Calculated properties

## tetragonal Ta2FeO6 (space group P42/mnm, tetragonal)
r2SCAN+U results
Pugh ratio (K/G): 2.33
longitudinal speed of sound: 6.30 km s⁻¹
shear-wave speed cs: 3.29 km s⁻¹
average sound speed v_avg: 3.68 km s⁻¹
Debye temperature: 484 K
minimal lattice thermal conductivity (k_min): 1.4 W/m·K